{"compound": "quartz (silicon dioxide)", "space_group": "P3221, No. 154", "system": "defect pair of the hydrogen interstitial and nitrogen at the oxygen position (H_i–N_O), net spin 1 μB at charge +1 and 0 μB at charge 0", "method": "DD-r2SCAN", "remark": "such barriers missed their lab check, and real ones can be far lower", "classical activation energy for hole capture at charge 0, from the CC diagram [eV]": 0.45, "non-radiative hole-capture barrier by Marcus theory, starting from charge state 0 [eV]": 0.35}
{"compound": "bare Ge(100), with buckled dimers (p(2×2))", "system": "N atom (bonded to H, N and C) of intact adsorbed benzotriazole, coverage 0.78 per nm²", "method": "r2SCAN ΔSCF on r2SCAN+rVV10 geometries", "remark": "not checked against measurements; less sure, as electrons probably drifted into a level that the hole pulls down", "core-level N 1s binding-energy shift (relative to N bonded to H, C and N in gaseous benzotriazole) [eV]": -0.48, "final-state (screening) part of the N 1s shift (relative to N bonded to H, C and N in gaseous benzotriazole) [eV]": -2.17}
{"compound": "zb-ZnO:Na,Sc with Na on 8.33% and Sc on 8.33% of cation sites", "system": "stress-free, one quasi-random Zn40Na4Sc4O48 cell", "method": "DFT (LDA)", "remark": "not checked against measurements", "a-axis lattice constant [Å]": 4.542}
{"compound": "hydroxylated wurtzite ZnO(0001), with 5.6 bridging OH per nm²", "system": "surface O atom (bonded to H and Zn, and to Zn of the adsorbate; donating an H bond to O; 0.7 Å above the adsorbate-free surface's top heavy atom) beside the adsorbed product of the step O-ZnMe* + H2O → O-Zn(OH)* + CH4 (earlier: ZnMe2 binds at O-H and loses Me as CH4), coverage 0.92 per nm²", "method": "r2SCAN on r2SCAN+rVV10 geometries", "remark": "the slab has an unscreened polarization field; the product may have lower forms", "ground-state Bader charge of O [e]": -1.32, "Bader atomic charge q(O) in the core-hole final state, hole charge counted [e]": -0.84}
{"compound": "O vacancy with 2 H atoms added near the interface between amorphous SiO2 and β-Ga2O3(-201)", "system": "1.0 Å into the β-Ga2O3 from interface 1", "method": "HISS", "remark": "one site in one model; the passivant doesn't stay bonded at the defect; a nearby site is lower; a lower state of another sort isn't counted; includes a wider rearrangement of the stack; its depth differs with its charge; the same calculation in HSE06 missed its lab check", "charge transition level (CTL) +4/+2 with the β-Ga2O3 VBM set to zero [eV]": 2.60}
{"compound": "amorphous GaZnO_x (Ga/Zn = 5/1)", "system": "O atom (bonded to 2 Ga and 1 Zn; to 2 Ga and 2 Zn without the defect; 2.64 Å from the defect) at an O vacancy (charge +2; the missing O was bonded to 2 Ga and 2 Zn; nearest metals Ga at 2.2 Å, Ga at 2.4 Å, Zn at 2.5 Å, Zn at 2.8 Å and Ga at 3.4 Å)", "method": "DFT-r2SCAN", "remark": "such values missed their lab check; a learned potential made the glass; the sign means little, as η is near 1", "¹⁷O quadrupole coupling C_Q (eQV_zz/h) [MHz]": 4.00, "EFG asymmetry parameter η": 0.97}
{"compound": "H-covered Mo(100) at a coverage of 15.2 H atoms/nm², starting from the clean surface", "system": "removal of one surface atom as Mo(g), 0.79 nm² cell", "method": "rev-vdW-DF2//r2SCAN+rVV10", "remark": "not checked against measurements; an upper bound; r2SCAN+rVV10's magnetism here may be an artefact", "E_removal (easiest site found, any ligands from the surface) [eV]": 7.38}
{"compound": "iPrOH adsorbed on fluorinated monoclinic HfO2(001), with 7.6 bridging F per nm²", "system": "coverage 0.95 per nm², intact", "method": "r2SCAN+rVV10", "remark": "one of several forms of this termination; the surface is metastable, as it has a lower form", "length of the shortest adsorbate-to-surface O-Hf bond [Å]": 2.23, "d_min(H···O) of O-H···O hydrogen bonds, adsorbate H to acceptor [Å]": 1.93, "largest Δd(C-O) on adsorption [Å]": 0.041, "largest Δd(O-H) on adsorption [Å]": 0.021}